| crystal | space group | functional | remark | result | experiment |
|---|---|---|---|---|---|
| fluorite-type chromium(IV) oxide | - | hybrid DFT (HSE06) | - | formation energy from the elements -1.7 eV per atom | CrO2 (P42/mnm): formation enthalpy -143 kcal/mol |
| CaH$_{4}$S$_{2}$Br$_{2}$ | C2/m | B3LYP | without LO-TO splitting | highest Γ-point phonon frequency 2653 cm⁻¹ | - |